At the RPBE on rescaled r²SCAN geometries level, cleavage through a sheet of interstitial O in the (111) plane of Al [Fm-3m] (3.63 O per nm² or 1 per 4 primitive cells of the plane, neutral cell, cut between atomic planes 2.30 Å apart) (remark: not checked against measurements) shows a segregation energy per O atom from the bulk to the relaxed fracture surface (negative for an embrittler) of -1.05 eV, a relative change in relaxed W_sep vs. the pure crystal of -38.7 % and a relaxed cleavage energy (sum over both faces) of 0.927 J m-2.